Computed values

## Ir in place of one Rh atom 4.5 Å below the stepped Rh(211) surface
BEEF-vdW on rescaled rev-vdW-DF2 geometries results
remark: the same calculation in rev-vdW-DF2 missed its lab check on pure metals
substitution energy (Ir taken from solid Ir, Rh returned to solid Rh): -0.06 eV

## baddeleyite-type hafnium(IV) oxide, Ag replacing Hf, charge 0, spin 1/2, about C1 symmetry
PBEsol on HSE06 geometries results
net spin on all the Ag atoms: 0.01 electrons
net spin on all the Hf atoms: -0.02 electrons
net spin on all the O atoms: 1.01 electrons

## θ-aluminum(III) oxide [#12], defect pair of H at an interstitial site and a vacant O site, charge 0, spin 1/2, on the O site with 3 Al at a mean 1.79 Å, about Cs symmetry, nucleus: O with 3 Al at 1.76 to 1.87 Å, 3.07 Å from the atom with the most spin
HSE06 hybrid DFT results
remark: this charge is never the stable one
net p spin on the atom (in its PAW sphere): 0.009 electrons

## 2H-tungsten(IV) sulfide, defect pair of a vacant W site and Ta replacing W, 2H polytype, at the measured lattice, charge -1
r2SCAN meta-GGA results
Bader charge of S (one atom 3.7 Å from the defect's centre, the higher in value of 2 sorts there): -0.61 e
Bader charge of W (mean over 2 atoms 4.2 Å from the defect's centre, the lower in value of 2 sorts there): 1.33 e
Bader charge of W (mean over 2 atoms 4.2 Å from the defect's centre, the higher in value of 2 sorts there): 1.46 e
Bader charge of W (one atom 4.7 Å from the defect's centre): 1.46 e

## In-Ga-Zn oxide (amorphous, 3:2:1 metal atomic ratio), O atom (bonded to 2 In and 1 Zn; 3.87 Å from the defect) at interstitial H (charge -1; as H on metal; nearest metals Zn at 1.8 Å, In at 1.9 Å, Ga at 2.6 Å, Ga at 3.0 Å and In at 3.0 Å)
r2SCAN meta-GGA results
remark: such values missed their lab check; a learned potential made the glass; usually not the lowest form at this charge; the sign means little, as η is near 1
quadrupole coupling C_Q of ¹⁷O: -3.86 MHz
field-gradient asymmetry η: 0.97

## SiMe3(NMe2) adsorbed on bare 4H-SiC(11-20), coverage 0.93 per nm², intact
RPBE-D3//r2SCAN+rVV10 results
remark: the same calculation in r2SCAN+rVV10 missed its lab check; at best metastable, as a reacted form is lower in r2SCAN+rVV10
adsorption energy (negative if bound): -1.57 eV

## equiatomic cobalt-iron [#221], in tension along [111], other stresses relaxed
DFT (PBEsol) results
remark: past the first instability in PBEsol
volume change (at 35% tensile strain): 16.5 %

## (10-14) MgCl₂, ligand transfer Cl* + BBr3 → Br* + BClBr2, which hands Br to a top Mg atom (originally bonded to 5 Cl), 1.56 nm² cell
rev-vdW-DF2//r2SCAN+rVV10 results
remark: r2SCAN+rVV10 missed its lab check on barriers; a lower path may exist; the saddle may be that of another motion
activation barrier (from the adsorbed state): 1.25 eV
transition-state energy (relative to the separated reactants): 0.70 eV
reverse barrier (from an intermediate): 1.17 eV
overall barrier (largest rise from any state to a later one, desorption included): 1.25 eV

## pristine (111) facet of Al, ordered monolayer of the phosphonic acid C6H7O3P (R-PO(OH)2 → RPO3H* + ½ H2, R = phenyl), 3.63 molecules per nm², 1 per cell
rev-vdW-DF2 results
remark: not checked against measurements; a thicker slab binds a little more weakly
reaction energy per molecule (from the uncoated surface and the gas, negative if favourable): -2.85 eV
reaction energy per area (from the uncoated surface and the gas, negative if favourable): -10.3 eV/nm²

## Os [P63/mmc], In migration by the vacancy mechanism, on Os's site, paired with a vacancy of Os
optB86b-vdW on r2SCAN geometries results
remark: not checked against measurements
migration barrier (within the (001) plane): 3.20 eV
upper bound on the migration barrier (in all three dimensions): 3.34 eV
top of the highest hop in which the guest moves (above the lowest guest-vacancy pair): 1.10 eV
solute-vacancy binding energy (positive if they attract): 0.75 eV

## Nb adatom on bare MgO(100)
transition-state theory on HSE06//r2SCAN+rVV10 with r2SCAN+rVV10's prefactor results
remark: the same calculation in r2SCAN+rVV10 missed its lab check on barriers
rate per path of hopping in the easiest direction (25 °C): 150 s⁻¹
rate per path of hopping in the easiest direction (100 °C): 14000 s⁻¹
rate per path of hopping in the easiest direction (250 °C): 2.3e+06 s⁻¹
rate per path of hopping in the easiest direction (400 °C): 3.9e+07 s⁻¹

## w-aluminium nitride, Na replacing Al, net spin 2 μB at charge +2 and 3 μB at charge +1
HSE06 hybrid DFT results
remark: the spin is unsure; may be a broken-symmetry spin state
mass-weighted displacement ΔQ between the charge states (+2/+1): 0.94 amu^½ Å
largest displacement of an atom between the charge states (+2/+1): 0.11 Å

## initially clean Ag(111) after adsorption of 20.8 F atoms per nm², reaction 1/2 F2(g) → F(surface), 0.86 nm² cell
rev-vdW-DF2//r2SCAN+rVV10 results
remark: r2SCAN+rVV10 missed its lab check; a rebuilt layer, which a real surface needn't reach
mean reaction energy (from zero up to this coverage): -2.23 eV
mean reaction energy (from 13.9 per nm² up to this coverage): -2.27 eV

## CHCCH/Ir(100)
rev-vdW-DF2 results
net Bader charge on the adsorbate: -0.39 e
work function change on adsorption (one adsorbate per 1.19 nm²): -0.53 eV
highest harmonic wavenumber of the adsorbate: 3132 cm-1

## dissociation of adsorbed (CH₃)₂NNH₂ into adsorbed CH₃N(CH₂)NH₂ and H on Ni(111)
optB88-vdW//rev-vdW-DF2 results
remark: the same calculation in rev-vdW-DF2 missed its lab check
activation barrier from the adsorbed reactant: 0.85 eV
energy of the transition state relative to the gas-phase reactant: -0.62 eV

## oxygen vacancy (V_O) in the vicinity of the β-Ga₂O₃(-201)/amorphous Al₂O₃ interface, 3.3 Å into the β-Ga2O3 from interface 1, total charge +2, reaction: H in the O vacancy + H on a nearby anion → the vacancy + H2
r2SCAN meta-GGA results
remark: one path at one site in one model; only H's modes are counted; not checked against measurements
zero-point correction to the forward barrier (with hydrogen): -0.136 eV
zero-point correction to the forward barrier (with deuterium): -0.096 eV
zero-point correction to the reverse barrier (with hydrogen): -0.016 eV
zero-point correction to the reverse barrier (with deuterium): -0.011 eV
zero-point correction to the reaction energy (with hydrogen): -0.120 eV
zero-point correction to the reaction energy (with deuterium): -0.085 eV

## Ru1 Ti1 [#221], vacancy-mediated migration of Ca, starting from Ca on Ru's site and a vacancy of Ru, whose lowest pair has Ca moved to Ti's site
r2SCAN meta-GGA results
remark: a structure wasn't relaxed in its final electronic state
Bader charge of Ca (at the transition state): 1.02 e
magnetic moment of Ca (at the transition state): 0 μB
relaxation volume (at the transition state): 12.8 Å³
shortest Ca-Ti distance (at the transition state): 2.73 Å
shortest Ca-Ru distance (at the transition state): 3.03 Å

## V2N [P-31m], Ge migration by the vacancy mechanism, on V's site, paired with a vacancy of V
PBEsol on r2SCAN geometries results
remark: the same calculation in r2SCAN missed its lab check
activation energy of diffusion at a fixed vacancy concentration: 2.37 eV

## In-Ga-Zn oxide (amorphous, 1:4:1 metal atomic ratio), O atom (of a hydroxyl; neighbours Zn at 1.92 Å (which has 3 O), Zn at 2.06 Å (4 O), Ga at 2.22 Å (6 O); H at 0.968 Å; 0.97 Å from the defect) at an O vacancy holding two H (charge +2; as one H on metal and a hydroxyl; the missing O was bonded to 1 In, 1 Ga and 2 Zn; nearest metals Zn at 1.9 Å, Zn at 2.0 Å, Ga at 2.2 Å, In at 2.4 Å and Ga at 3.5 Å)
HSE06 on r2SCAN geometries results
remark: such values missed their lab check; a learned potential made the glass; the structure isn't a minimum in HSE06
quadrupole coupling C_Q of ¹⁷O: -6.63 MHz
field-gradient asymmetry η: 0.63

## H interstitial near SiO₂ on both polar faces of Al₀.₂₅Ga₀.₇₅N, 3.6 Å into the amorphous SiO2 from interface 2, the N face, (000-1), of Al0.25Ga0.75N against SiO2, bonded to 1 O at charge +1, bonded to 1 Ga at charge -1, Fermi level at the VBM of Al0.25Ga0.75N, against H2 molecules
HISS results
remark: one site in one model; includes a wider rearrangement of the stack; not checked against measurements
formation energy (charge -1): 3.97 eV

## clean Si(111)-2×2 with adatoms, reaction GeCl4(g) → GeCl3* + Cl* (dissociative adsorption; GeCl3 goes to the Si rest atom and Cl to the Si adatom) at an adatom and the nearest rest atom (bare Si and bare Si), 1.54 nm² cell
HSE06-D3(BJ)//r2SCAN+rVV10 results
remark: its k-points omit Γ, so the gap may be too wide
calculated gap of the thin slab with its surface states (before the step): 1.11 eV
highest occupied level of the slab (before the step, relative to vacuum): -5.27 eV
lowest unoccupied level of the slab (before the step, relative to vacuum): -4.15 eV
calculated gap of the thin slab with its surface states (after the step, with any gaseous product gone): 1.03 eV
highest occupied level of the slab (after the step, with any gaseous product gone, relative to vacuum): -5.70 eV
lowest unoccupied level of the slab (after the step, with any gaseous product gone, relative to vacuum): -4.67 eV

## α-cristobalite SiO₂(101) slab with 4.9 single Si–OH groups per square nanometer of surface, reaction O-H* + SiMe2Cl2 → O-SiMe2Cl* + HCl (first ligand exchange), 1.63 nm² cell
transition-state theory on HSE06-D3(BJ)//r2SCAN+rVV10 results
remark: r2SCAN+rVV10 missed its lab check on barriers
log10 of the rate of crossing the barrier in s⁻¹ (from the gas at 1 Torr, per free site, 100 °C): -5.1
log10 of the rate of crossing the barrier in s⁻¹ (from the gas at 1 Torr, per free site, 200 °C): -4.0
log10 of the rate of crossing the barrier in s⁻¹ (from the gas at 1 Torr, per free site, 300 °C): -3.2
log10 of the rate of crossing the barrier in s⁻¹ (from the gas at 1 Torr, per free site, 400 °C): -2.7
log10 of the rate constant of crossing the barrier in s⁻¹ (from the adsorbed state, 100 °C): -0.7
log10 of the rate constant of crossing the barrier in s⁻¹ (from the adsorbed state, 200 °C): 2.0

## interfacial Cr in the Cu(111)/Ti-TiN(111) coincidence interface (Ti-terminated TiN), one solute atom per 0.66 nm², matched at 4:3 surface cells, rotated by 30°, TiN strained by -2.4% and -2.4%
r2SCAN meta-GGA results
remark: not checked against measurements; an idealized interface, with no sites tried inside the TiN
segregation energy from a substitutional site in bulk Cu (negative if bound) (most stable site): -0.11 eV

## second transition state of Si-Ge bond rupture in the wet etching of SiGe by aqueous HF₂⁻ (cluster model Si(OH)₂F-GeH₃), 3 further explicit waters, etchant at 1 mol/L, associative path; at this point: Si-Ge breaks
ωB97M-V/SMD//B3LYP-D4 results
Si-Ge Wiberg bond order (bond to the leaving group): 0.23
intrinsic atomic orbital charge on the central Si: 1.97 e
intrinsic atomic orbital charge on the leaving Ge: -0.34 e